Computed values

Crystal, Case, Method, Remark, σ_peak of the O K-edge absorption (single peak) [Mb]
amorphous InGaZnO4 of low density (4.75 g/cm³), "O atom (neighbours Ga at 1.81 Å (which has 4 O), In at 2.04 Å (4 O), Zn at 2.40 Å (5 O); 3.43 Å from the defect) at an O vacancy (charge 0; the missing O was bonded to 1 In and 2 Zn; nearest metals In at 2.0 Å, Zn at 2.2 Å, Zn at 2.6 Å, Ga at 3.1 Å and Ga at 3.3 Å), 1 eV broadening, energy scale calibrated to ZnO's measured peak", LAK with a full core hole on r2SCAN geometries, not checked against measurements; a learned potential made the glass; includes a lasting rearrangement of the glass, 1.00